Simulation summary

Crystal  Space group  System  Functional  Remark  Result
AlNb2N  P63/mmc, hexagonal  +2.4% biaxial strain in the (10-10) plane  PBEsol  -  density of states within about 0.2 eV of the Fermi level 0.310 states/eV per atom; energy relative to the unstrained cell 17.20 meV/atom; mean in-plane stress, positive in tension 8.162 GPa
FeTi2  I4/mmm, tetragonal  -  WC  -  density of states within about 0.2 eV of the Fermi level 1.219 states/eV per atom; mean Fermi velocity 2.407 10⁵ m/s
Pd4InSn2Sb  Pmm2  -  AM05  -  density of states within about 0.2 eV of the Fermi level 0.403 states/eV per atom
Cu2AlRh  Pmm2, orthorhombic  -  MS-B86bl  -  density of states within about 0.2 eV of the Fermi level 0.396 states/eV per atom
Al2CuIr  Cmme, orthorhombic  -  r²SCAN  -  density of states within about 0.2 eV of the Fermi level 0.072 states/eV per atom
Al3CuRu  I4mm, tetragonal  -  PBEsol  -  density of states within about 0.2 eV of the Fermi level 0.283 states/eV per atom
ZnPd6Ta  P4/mmm, tetragonal  at 9 GPa  r²SCAN+SOC  doubtful  density of states within about 0.2 eV of the Fermi level 0.354 states/eV per atom
CoIrLaO6  P312, trigonal  -  LDA+SOC  -  density of states within about 0.2 eV of the Fermi level 0.714 states/eV per atom; largest spin moment on one atom 0.360 μB; largest orbital moment on one atom, in size 0.076 μB
PtVSe2Te2  P-3m1, trigonal  -  rVV10  -  density of states within about 0.2 eV of the Fermi level 0.560 states/eV per atom; spin polarisation near the Fermi level 74.07 %; shear modulus (Hill average) 18.76 GPa; Young's modulus (Hill average) 49.58 GPa; elastic constant C11 96.54 GPa; elastic constant C12 54.71 GPa
PrRbSe2  R-3m, rhombohedral  +0.8% biaxial strain in the (10-10) plane  PBEsol  doubtful: the cells may be in different spin or electronic states, so their differences needn't come from the stated change  density of states within about 0.2 eV of the Fermi level 1.605 states/eV per atom; mean Fermi velocity 0.471 10⁵ m/s; energy relative to the unstrained cell -13.33 meV/atom
Pd2GdP2  I4/mmm, tetragonal  on the lattice of GdNi2P2  HSE06  -  density of states within about 0.2 eV of the Fermi level 0.175 states/eV per atom; spin polarisation near the Fermi level 1.82 %; largest spin moment on one atom 6.879 μB
Hg4FeHf  F-43m, cubic  -  vdW-DF2  -  density of states within about 0.2 eV of the Fermi level 0.590 states/eV per atom; spin polarisation near the Fermi level -0.05 %; largest spin moment on one atom 2.753 μB
Mn3CrMo4  P4/mmm, tetragonal  +3% biaxial strain in the (001) plane  LDA  -  density of states within about 0.2 eV of the Fermi level 1.333 states/eV per atom; spin polarisation near the Fermi level 44.49 %; largest spin moment on one atom 1.508 μB
Sn6InCu  R-3, rhombohedral  -1.2% uniaxial strain along [1-100]  r²SCAN  -  density of states within about 0.2 eV of the Fermi level 0.480 states/eV per atom; energy relative to the unstrained cell 0.258 meV/atom; uniaxial stress, positive in tension -0.288 GPa
TiSe2  R-3m  +1.6% biaxial strain in the (0001) plane  rev-vdW-DF2  doubtful: the average over energy may be far from the value at the Fermi level itself, and can even change the other way  density of states within about 0.2 eV of the Fermi level 0.297 states/eV per atom
Al2Pt2Lu  P4/nmm, tetragonal  -  SG4  -  density of states within about 0.2 eV of the Fermi level 0.446 states/eV per atom
V3CrP4  Pm, monoclinic  -  HSEsol  -  density of states within about 0.2 eV of the Fermi level 0.361 states/eV per atom
AlAu3Mg4  R-3m, rhombohedral  -  r²SCAN  -  density of states within about 0.2 eV of the Fermi level 0.255 states/eV per atom
NiAs-type SnAu  -  -1% biaxial strain in the (0001) plane  MVS  -  density of states within about 0.2 eV of the Fermi level 0.324 states/eV per atom; mean Fermi velocity 12.11 10⁵ m/s
Cu3NS4  I-42m  on the lattice of Cu3BS4  r²SCAN  -  density of states within about 0.2 eV of the Fermi level 0.307 states/eV per atom
Hf2VC2N  Imm2  -  r²SCAN  -  density of states within about 0.2 eV of the Fermi level 0.393 states/eV per atom
A15 V3Si  Pm-3n  -  SCAN+rVV10  -  density of states within about 0.2 eV of the Fermi level 1.451 states/eV per atom
CuZr2AsP  P3m1, trigonal  -  PBEsol  -  density of states within about 0.2 eV of the Fermi level 0.520 states/eV per atom
Ga2Mn2Y2B  C2/m, monoclinic  -1% biaxial strain in the (100) plane  SOGGA  -  density of states within about 0.2 eV of the Fermi level 0.612 states/eV per atom